DFT results

With B2GP-PLYP-D3(BJ)//ωB97X-D3(BJ), we obtain for the gas-phase dissociative ionization e⁻ + HfMeCl → HfMe⁺ + Cl + 2 e⁻ (remark: not checked against measurements) a thermochemical onset at 0 K of 11.59 eV.
Calculations on the gas-phase dissociative electron attachment e⁻ + SiMe2(OMe)2 → SiMe(OMe)2 + CH3⁻ with ωB97M-V//ωB97X-D3(BJ) (remark: not checked against measurements) yield a thermochemical onset at 0 K of 4.11 eV.
With ωB97M-V//ωB97X-D3(BJ), we obtain for the reaction Rh(PF₃)₄(g) + e⁻ → Rh(PF₃)₃(g) + PF₃⁻(g) (remark: not checked against measurements) a thermochemical onset at 0 K of 1.58 eV.
With B2GP-PLYP-D3(BJ)//ωB97X-D3(BJ), we obtain for the gas-phase dissociative electron attachment e⁻ + FeMe → Fe⁻ + CH3 (remark: not checked against measurements; spin-contaminated) a thermochemical onset at 0 K of 1.39 eV.
Calculations on the gas-phase dissociative electron attachment e⁻ + Ru(allyl)Cl(CO)2 → Ru(allyl)(CO)2 + Cl⁻ with r²SCAN-D4//ωB97X-D3(BJ) (remark: not checked against measurements) yield a thermochemical onset at 0 K of -0.37 eV.
Calculations on the SiF₂Br + H⁻ channel of DEA to gaseous SiHF₂Br with B2GP-PLYP-D3(BJ)//ωB97X-D3(BJ) (remark: not checked against measurements) yield a thermochemical onset at 0 K of 3.46 eV.
Calculations on the gas-phase dissociative ionization e⁻ + Rh(MeCp)(CO) → Rh(MeCp)⁺ + CO + 2 e⁻ with B2GP-PLYP-D3(BJ)//ωB97X-D3(BJ) (remark: not checked against measurements; a ground state's spin is unsure) yield a thermochemical onset at 0 K of 8.58 eV.
Calculations on the gas-phase ion-pair formation e⁻ + Hacnac → CH3NHC(CH)CH3⁺ (rearranged) + CH3CO⁻ + e⁻ (parent molecule: 4-methylamino-3-penten-2-one) with r²SCAN-D4//ωB97X-D3(BJ) (remark: not checked against measurements) yield a thermochemical onset at 0 K of 9.04 eV.
Calculations on GeCl₂(NH₂)⁻ formation by electron attachment to gas-phase GeCl₃(NH₂) with loss of a neutral chlorine atom with PBE0-D3(BJ)//ωB97X-D3(BJ) (remark: not checked against measurements) yield a thermochemical onset at 0 K of 0.81 eV.
Calculations on the gas-phase dissociative ionization e⁻ + HfCp2Me → HfCp2⁺ + CH3 + 2 e⁻ with ωB97M-V//ωB97X-D3(BJ) (remark: not checked against measurements) yield a thermochemical onset at 0 K of 8.53 eV.
With B2GP-PLYP-D3(BJ)//ωB97X-D3(BJ), we obtain for the gas-phase dissociative electron attachment e⁻ + NHiPr → iPr + NH⁻ (parent molecule: isopropylaminyl radical) (remark: not checked against measurements) a thermochemical onset at 0 K of 2.97 eV.
Calculations on the gas-phase dissociative electron attachment e⁻ + SiH2(NEt2) → SiH(NEt2) + H⁻ with ωB97M-V//ωB97X-D3(BJ) (remark: not checked against measurements) yield a thermochemical onset at 0 K of 1.27 eV.
Calculations on the gas-phase ion-pair formation e⁻ + GeH3(NEt2) → GeH3⁻ + NEt2⁺ (rearranged) + e⁻ with B2GP-PLYP-D3(BJ)//ωB97X-D3(BJ) (remark: not checked against measurements) yield a thermochemical onset at 0 K of 6.56 eV.
With CCSD(T)//ωB97X-D3(BJ), we obtain for the gas-phase EI fragmentation CI₃ + e⁻ → [CI₂]⁺ + I + 2e⁻ (remark: not checked against measurements) a thermochemical onset at 0 K of 9.96 eV.
Calculations on the gas-phase ion-pair dissociation e⁻ + CrO(OH) → Cr(OH)⁺ + O⁻ + e⁻ with CCSD(T)//ωB97X-D3(BJ) (remark: not checked against measurements; some of this molecule's thresholds have a large triples correction) yield a thermochemical onset at 0 K of 11.80 eV.
With r²SCAN-D4//ωB97X-D3(BJ), we obtain for the gas-phase ion-pair formation e⁻ + Rh(MeCp)(CO) → Rh(MeCp)⁻ + CO⁺ + e⁻ (remark: not checked against measurements; a ground state's spin is unsure) a thermochemical onset at 0 K of 15.49 eV.
With B2GP-PLYP-D3(BJ)//ωB97X-D3(BJ), we obtain for the gas-phase dissociative electron attachment e⁻ + MoO2H2 → MoO2H + H⁻ (remark: not checked against measurements) a thermochemical onset at 0 K of 2.49 eV.
With r²SCAN-D4//ωB97X-D3(BJ), we obtain for MoCl⁻ formation by electron attachment to gas-phase MoClI with loss of a neutral iodine atom (remark: not checked against measurements; a ground state's spin is unsure) a thermochemical onset at 0 K of 1.50 eV.
With ωB97M-V//ωB97X-D3(BJ), we obtain for the gas-phase dissociative electron attachment e⁻ + SeEt2 → SeEt + C2H5⁻ (remark: not checked against measurements) a thermochemical onset at 0 K of 2.79 eV.
With PBE0-D3(BJ)//ωB97X-D3(BJ), we obtain for the gas-phase dissociative electron attachment e⁻ + HfH(NMe2)2 → Hf(NMe2)2⁻ + H (remark: not checked against measurements) a thermochemical onset at 0 K of 2.96 eV.
With ωB97M-V//ωB97X-D3(BJ), we obtain for the gas-phase dissociative electron attachment e⁻ + Ga(MeCp)Me2 → Ga(MeCp)Me⁻ (rearranged) + CH3 (remark: not checked against measurements) a thermochemical onset at 0 K of 1.49 eV.
Calculations on the gas-phase dissociative ionization e⁻ + ZnMe(hmds) → Zn(hmds) + CH3⁺ + 2 e⁻ (hmds: bis(trimethylsilyl)amido) with r²SCAN-D4//ωB97X-D3(BJ) (remark: not checked against measurements) yield a thermochemical onset at 0 K of 13.22 eV.
With CCSD(T)//ωB97X-D3(BJ), we obtain for the CHFCN + F⁻ channel of DEA to gaseous CHF₂CN (parent molecule: difluoroacetonitrile) (remark: not checked against measurements) a thermochemical onset at 0 K of 1.23 eV.
With CCSD(T)//ωB97X-D3(BJ), we obtain for the gas-phase dissociative electron attachment e⁻ + RuEt(CO) → Ru(CO)⁻ + C2H5 (remark: not checked against measurements; spin-contaminated) a thermochemical onset at 0 K of 1.24 eV.
Calculations on the gas-phase dissociative ionization e⁻ + Sb(SH) → Sb⁺ + SH + 2 e⁻ with B2GP-PLYP-D3(BJ)//ωB97X-D3(BJ) (remark: not checked against measurements; an atom's spin-orbit lowering may be too small) yield a thermochemical onset at 0 K of 10.95 eV.
Calculations on the gas-phase ion-pair formation e⁻ + Zr(NH2)2(NMe2)2 → Zr(NH2)(NMe2)2⁺ + NH2⁻ + e⁻ with PBE0-D3(BJ)//ωB97X-D3(BJ) (remark: not checked against measurements) yield a thermochemical onset at 0 K of 8.88 eV.
With PBE0-D3(BJ)//ωB97X-D3(BJ), we obtain for the ionizing collision of an electron with a free WF₃Cl₂ molecule producing WF₃Cl + Cl⁺ + 2e (remark: not checked against measurements; a ground state's spin is unsure) a thermochemical onset at 0 K of 16.51 eV.
With PBE0-D3(BJ)//ωB97X-D3(BJ), we obtain for the gas-phase ion-pair formation e⁻ + AsCl2(NEt2) → AsCl(NEt2)⁺ + Cl⁻ + e⁻ (remark: not checked against measurements) a thermochemical onset at 0 K of 6.43 eV.
With r²SCAN-D4//ωB97X-D3(BJ), we obtain for the gas-phase dissociative ionization e⁻ + GeCp(OH) → Ge(OH)⁺ + Cp + 2 e⁻ (remark: not checked against measurements) a thermochemical onset at 0 K of 9.72 eV.
With r²SCAN-D4//ωB97X-D3(BJ), we obtain for the gas-phase ion-pair formation e⁻ + WO2(OH)(OtBu) → WO2(OtBu)⁺ + OH⁻ + e⁻ (remark: not checked against measurements) a thermochemical onset at 0 K of 11.82 eV.
With r²SCAN-D4//ωB97X-D3(BJ), we obtain for the gas-phase dissociative ionization e⁻ + InF3(py) → InF3 + pyridine⁺ + 2 e⁻ (py: pyridine) (remark: not checked against measurements) a thermochemical onset at 0 K of 10.42 eV.
Calculations on the gas-phase dissociative ionization e⁻ + IrCp(OH2) → Ir(OH2) + Cp⁺ + 2 e⁻ with ωB97M-V//ωB97X-D3(BJ) (remark: not checked against measurements; includes a large, rough spin-orbit shift; a ground state's spin is unsure) yield a thermochemical onset at 0 K of 11.76 eV.